DFT results

Boltzmann equation in r2SCAN gives Ca2CuCoN2 (Pmmm) (remark: without scattering by spins) a ratio of κL in the most conductive direction to that in the least conductive at 300 K (Boltzmann transport, r²SCAN) of 4.70, a worst-direction phonon thermal conductivity kph at 300 K (Boltzmann transport, r2SCAN) of 6.22 W m-1 K-1 and an orientationally averaged κ_lat at 300 K from r2SCAN of 18.43 W m-1 K-1.

HSE06 predicts that KTiIO6 (No. 149) has a high-frequency dielectric constant ε∞ of 3.13, a wavenumber of the lowest optical phonon at the Γ point of 102 1/cm and a wavenumber of the highest vibrational mode at the Brillouin zone center with TO–LO splitting of 776 1/cm.

r2SCAN predicts that Zn3Zr2O7(111) (No. 36) has an E_surf of 1.25 J m-2.

r2SCAN, at 300 K with vibrations predicts that UMn (No. 199) has a vibrationally corrected r²SCAN volume at 300 K of 17.78 Å3/atom.